Calculated properties

* gaseous Ru(Me-amd)2(C2H5)I(CO), Me-amd: N,N'-dimethylacetamidinate: ωB97X-D3(BJ) μ 5.63 D
* ordered Mg$_{0.75}$Cd$_{0.25}$Te in No. 215, interstitial Mo (Mo$_{i}$), an ordered alloy: r2SCAN+rVV10 with HSE06 band edges (remark: a lower state may be missing; such peaks were too low in GaN) emission peak energy for radiative electron capture in charge state +2 1.13 eV
* dimerized Si(100) (2×1) fully covered by NH$_{2}$/H pairs, one per dimer, with the NH$_{2}$ groups in line along one side of the row, O atom (in C5H2F6O2; bonded to H and C; accepting an H bond from N, donating an H bond to O) of reacted hexafluoroacetylacetone (enol) (inserted into a surface Si-Si bond), coverage 0.85 per nm²: HSE06 ΔSCF on r2SCAN+rVV10 geometries (remark: its lab check passed, but had no case like this; other products may be lower) O 1s BE (vs. E$_{vac}$ of the adsorbate-free surface, one-point calibration to experiment) 537.89 eV
* CO loss from adsorbed Rh(hfac)(CO)$_{2}$, Rh(hfac)(CO)$_{2}$* → Rh(hfac)(CO)* + CO*, on Rh(211) at an O precoverage of 5.6 nm⁻², 1.78 nm² cell, hfac: hexafluoroacetylacetonate: optB88-vdW//rev-vdW-DF2 (remark: the same calculation in rev-vdW-DF2 missed its lab check on clean surfaces' barriers) E$_{TS}$ − E$_{IS}$, with the adsorbed reactant as initial state 0.20 eV, E$_{a}$,app (from the gas-phase reactant) -1.99 eV
* 4H-SiC in P63mc, B on Si's site next to C on Si's site, 4H polytype, charge 0, spin 1/2, on the quasi-cubic site of Si and the quasi-cubic site of Si, about C1 symmetry, nucleus: Si with 4 C at 1.87 to 1.90 Å, 1.9 Å from the atom with the most spin: HSE06 (remark: the isotropic part lacks core polarization) isotropic ²⁹Si hyperfine parameter A$_{iso}$ 33.3 MHz, A$_{dip}$(²⁹Si) (A∥ = A$_{iso}$ + 2A_dip) 0.74 MHz
* vacancy-compensated Sc-doped Pca2₁ Hf$_{0.5}$Zr$_{0.5}$O$_{2}$, Sc on 12.5% of cation sites and vacancies on 3.12% of O sites, (001) film at 0% biaxial strain, one quasi-random Hf14Zr14Sc4O62 cell, uniform polarization reversal with the polar and spacer layers swapping roles: r2SCAN+rVV10 (remark: this method missed its lab check; real films switch at far lower fields) theoretical intrinsic coercivity from the steepest slope of the polarization-reversal path, forward 6.1 MV/cm, intrinsic E$_{c}$ from the steepest slope of the path (backward) 4.5 MV/cm
* WC in No. 187, vacancy-mediated migration of Au, on C's site, paired with a vacancy of C: PBEsol on r2SCAN geometries (remark: not checked against measurements; the host rearranges differently round the pair and the lone vacancy) binding energy of the solute–vacancy pair (positive values mean binding) 0.84 eV
* O vacancy with added H and F near the interface of monoclinic HfO2(001) on amorphous SiO2, 0.7 Å into the monoclinic HfO2 from interface 1: HISS (remark: one site in one model; a metastable level in HSE06; the same calculation in HSE06 missed its lab check) Fermi level above the monoclinic HfO$_{2}$ VBM at which charge states +2 and +1 have equal formation energy 5.86 eV, Fermi level above the monoclinic HfO$_{2}$ VBM at which charge states +1 and 0 have equal formation energy 2.77 eV